crystal & symmetry & case & method & remark & result \\
\hline
orthorhombic molybdenum mononitride (MoN) & No. 62 & Alᵢ & RPBE on r²SCAN geometries & not checked against measurements; the perfect host can distort, which makes this less sure & dissolution energy of Al, referenced to bulk Al 6.15 eV \\
polar orthorhombic (Pca21) HfO2 with Sr on 3.12% of the cation sites and compensating vacancies on 1.56% of the O sites & - & (111) film at 0% biaxial strain, one quasi-random Hf31SrO63 cell & r²SCAN+rVV10 & not checked against measurements & a-axis lattice parameter 5.243 Å; cell parameter b 5.024 Å; lattice constant c 5.066 Å \\
clean (110) surface of tantalum & - & surface Ta atom (bonded to 10 Ta, and to C of the adsorbate; 0.1 Å above the adsorbate-free surface's top heavy atom) beside reacted acetic acid (split into C2H3O (on Ta) and OH (on Ta)), coverage 0.81 per nm² & r²SCAN ΔSCF on r²SCAN+rVV10 geometries & other products may be lower & Ta 4f7/2 core-level binding energy relative to EF (calibrated against one experimental peak) 22.18 eV; XPS chemical shift of Ta 4f7/2 from the substrate component 0.61 eV; initial-state Ta 4f7/2 chemical shift referenced to the substrate signal 0.69 eV; Ta 4f7/2 XPS shift due to final-state effects, measured from the substrate's own peak -0.08 eV \\
amorphous In-Zn-O with In:Zn = 1:2 & - & O atom (neighbours Zn at 1.90 Å (which has 4 O), Zn at 1.91 Å (4 O), Zn at 1.93 Å (3 O); 3.62 Å from the defect) at an O vacancy holding one H (charge -1; as H on metal; the missing O was bonded to 1 In and 3 Zn; nearest metals In at 1.9 Å, Zn at 1.9 Å, Zn at 2.3 Å, Zn at 2.4 Å and Zn at 3.6 Å) & r²SCAN ΔSCF & not checked against measurements; a learned potential made the glass; it may ionize in a larger cell; metals trap two of the electrons, and in HSE06 such forms are almost never as stable as charge +1; without the cell's charged background, about 0.2 eV higher per unit of positive charge & XPS chemical shift ΔEb of the O 1s level relative to its mean in the defect-free film -0.98 eV \\
CH₃-functionalized a-SiO₂ with 4.1 Si-CH₃ sites per nm² & - & Cl atom (bonded to Al) of intact adsorbed AlMe2Cl, coverage 0.69 per nm² & HSE06 ΔSCF on r²SCAN+rVV10 geometries & not checked against measurements; one small patch, and a learned potential made the glass & core-level Cl 2p3/2 binding-energy shift (relative to Cl bonded to Al in gaseous AlMe2Cl) -2.09 eV \\
FeSi-type cobalt monosilicide & - & Ge_Co & r2SCAN meta-GGA & not checked against measurements & Ω_rel 8.4 Å^3; rate of change of formation energy with (001) in-plane biaxial tensile strain -160 meV/%; strain derivative of the defect formation energy under uniaxial tension along [100] -58 meV/% \\
reaction cyclo[C(CHC)CCHCHCH]* → cyclo[CCCHCHCH]* + CHC* on Al-terminated RuAl(100) & - & - & RPBE//rev-vdW-DF2 & not checked against measurements & ΔEr (each adsorbed species calculated separately) 0.11 eV \\
isolated system of one neutral molybdenum atom and one neutral palladium atom & - & lowest electronic state found, relative to the separate atoms & scalar-relativistic LDA & not checked against measurements & potential energy of interaction with the atoms 2.2 Å apart -2.661 eV \\
amorphous oxide with a metal composition of In:Ga:Zn = 5:1:3 & - & O atom (bonded to 1 In and 3 Zn; 2.85 Å from the defect) at an O vacancy (charge +2; the missing O was bonded to 3 In and 1 Zn; nearest metals Zn at 2.1 Å, In at 2.5 Å, In at 2.8 Å, In at 2.9 Å and Zn at 3.2 Å) & HSE06 on r²SCAN geometries & such values missed their lab check; a learned potential made the glass; includes a lasting rearrangement of the glass; the sign means little, as η is near 1 & ¹⁷O quadrupole coupling C_Q (eQV_zz/h) -2.13 MHz \\
free-standing monolayer phosphorene with an Ni adatom & - & - & r²SCAN+rVV10+SOC & the same atoms are lower as another defect; such values missed their lab check & (0/−1) thermodynamic transition level above the valence band edge 1.63 eV; (0/−1) thermodynamic transition level below the conduction band edge -0.60 eV; (0/-1) transition level referenced to vacuum -3.56 eV \\
tetragonal hafnium orthosilicate (HfSiO₄) & No. 141 & Ge_Hf, charge -1, spin 1/2, about C2v symmetry, nucleus: O with 1 Si at 1.62 Å, 1 Ge at 2.17 Å and 1 Hf at 2.18 Å, 2.17 Å from the atom with the most spin, mean of 2 alike & HSE06 hybrid DFT & this charge is never the stable one & ¹⁷O principal hyperfine coupling constant (smallest in magnitude) -82.0 MHz; principal component of A(¹⁷O) with the second-largest magnitude -82.2 MHz; ¹⁷O HFC principal value Aii (greatest in magnitude) -119 MHz; core-polarization contribution to the ¹⁷O isotropic hyperfine coupling constant 8.96 MHz \\
N_O near the interface of an a-SiO₂ layer on a-InGaZnO₄ (model #2) & - & 6.4 Å into the amorphous InGaZnO4 from interface 1 & HSE06 hybrid DFT & one site in one model; a metastable level; a nearby site is lower; a lower state of another sort isn't counted; includes a wider rearrangement of the stack; this method missed its lab check & defect level (+1/0) above EV of a-InGaZnO₄ 1.62 eV \\
amorphous HfO₂ surface bearing 6.7 OH groups per nm² & - & reaction OH* + EtSH → SEt* + H2O (EtSH = ethanethiol), 1.19 nm² cell, gas at 10 Pa & transition-state theory on optB88-vdW//r²SCAN+rVV10 & r2SCAN+rVV10 missed its lab check on sticking probabilities; an approximate top, which may be no true saddle; one patch of a glass that a learned potential made & activation energy of the reaction from the adsorbed state, from the local Arrhenius slope at 250 °C 0.40 eV; decadic logarithm of the rate coefficient in s⁻¹ for reaction out of the adsorbed state at 250 °C 8.4; log10(k_−1/s⁻¹) for the reverse step at 250 °C 10.9; log10 of the reaction probability per surface collision at 250 °C -2.4 \\
bare copper(111) & - & HfCl4 adsorbed on a full inhibitor layer of 1,2,4-triazole (bound by triazole → C2H2N3* + ½ H2; 5.4 per nm²), less one molecule per cell,, 1.48 nm² cell & transition-state theory on r²SCAN+rVV10 & not checked against measurements; the inhibitors move aside, over an unknown barrier; with estimated vibrations & Arrhenius parameter Ea of molecular desorption at 250 °C 1.85 eV; log₁₀ of the Arrhenius prefactor for desorption of the intact molecule, in s⁻¹, at 250 °C 16.8; log10[k_des,mol (s⁻¹)] at 150 °C -5.2; log10[k_des,mol (s⁻¹)] at 250 °C -1.0; log10[k_des,mol (s⁻¹)] at 350 °C 1.8 \\
a-InGaZnO₄ (cooling rate 270 K/ps) & - & H atom (neighbours Ga at 1.59 Å (which has 4 O); nearest O at 2.41 and 2.46 Å) at interstitial H (charge -1; as H on metal; nearest metals Ga at 1.6 Å, Zn at 2.3 Å, Zn at 2.5 Å, In at 3.1 Å and Ga at 3.1 Å) & HSE06 on r²SCAN geometries & such values missed their lab check, which had only other elements; a learned potential made the glass; usually not the lowest form at this charge & ²H NMR quadrupolar coupling parameter C_Q 0.068 MHz; asymmetry parameter η of the electric field gradient tensor 0.04 \\
the gas-phase dissociative ionization e⁻ + NEtMe2 → CH3N(CH2)CH2CH3 + H⁺ + 2 e⁻ & - & parent molecule: ethyldimethylamine & CCSD(T)//ωB97X-D3(BJ) & - & thermochemical threshold at 0 K 17.53 eV \\
SF₆ on hydroxylated α-Al₂O₃(0001) with 15.3 bridging OH per nm² & - & coverage 0.73 per nm², intact & r²SCAN+rVV10 & - & shortest nonbonded distance from F of the adsorbed species to H of the substrate surface 2.44 Å; maximum change in S–F bond length upon adsorption -0.004 Å \\
the aqueous cleavage of the Ge-Ge bond of GeH(GeH3)F-GeH3 (a cluster model of germanium) by HF & - & 3 further explicit waters, etchant at 1 mol/L, associative path & ωB97M-V/C-PCM//B3LYP-D4 & this method missed its lab check & ΔG(separated reactants → reactant complex) at 25 °C 39.2 kJ/mol; free-energy difference at 25 °C (first intermediate, an adduct, minus separated reactants) 55.8 kJ/mol; ΔG(IM2) relative to isolated reactants (bond cleaved, new group on central atom, T = 25 °C) 165.9 kJ/mol; relative Gibbs energy of the post-reaction complex (25 °C, separated reactants as zero) 16.2 kJ/mol \\
O₂ on Ru/Si-terminated RuSi(110) (CsCl prototype) & - & - & rev-vdW-DF2 & this method missed its lab check on binding energies & G_ads (harmonic), 10 Pa, 200 °C -0.39 eV; G_ads (harmonic), 10 Pa, 300 °C -0.14 eV; G_ads (harmonic), 10 Pa, 400 °C 0.10 eV \\
gas-phase dissociative ionization e⁻ + dmae → CH2NMe2⁺ + HCHO + 2 e⁻ & - & parent molecule: 2-dimethylaminoethoxyl radical & r²SCAN-D4//ωB97X-D3(BJ) & not checked against measurements & thermochemical threshold at 0 K 6.11 eV \\
β-Si3N4 & P63/m & vacancy on N's site, 2c (on the threefold axis) N site, charge +1 & r²SCAN + T-matrix & not checked against measurements; the defect's scattering is probably a little low; a weak resonance can come from the cell's size; this method makes the pure crystal's conductivity far too high; a lower structure may have been missed; this charge state may not be the stable one & resonance frequency for phonon scattering 4.5 THz \\
unimolecular gas-phase decomposition of Ir(SiH₃)(CO)₃ to Ir(SiH₃)(CO)₂ + CO & - & - & ωB97M-V//ωB97X-D3(BJ) & not checked against measurements & bond dissociation energy D_0 1.73 eV \\
amorphous oxide with a metal composition of In:Ga:Zn = 4:1:1 & - & In atom (bonded to 6 O; 3.87 Å from the defect) at an O vacancy (charge +2; the missing O was bonded to 2 In and 2 Zn; nearest metals In at 2.0 Å, Zn at 2.4 Å, In at 2.7 Å, Zn at 2.8 Å and In at 3.4 Å) & LAK on r²SCAN geometries & such values missed their lab check, which had only other elements; a learned potential made the glass; includes a lasting rearrangement of the glass & quadrupole coupling constant C_Q of ¹¹⁵In 113 MHz \\
aqueous cleavage of the Si-O bond of SiF-O at a corner of the cage Si4O6, whose other corners bear H (a cluster model of SiO2) by H3PO4 & - & 3 further explicit waters, etchant at 1 mol/L, associative path & ωB97M-V/C-PCM//B3LYP-D4 & this method missed its lab check; the change with temperature is unreliable & log10(k_Eyring/s⁻¹) per bond at 80 °C with 1 mol/L etchant 5.3; log10(k_Eyring/s⁻¹) per bond at 160 °C with 1 mol/L etchant 4.7 \\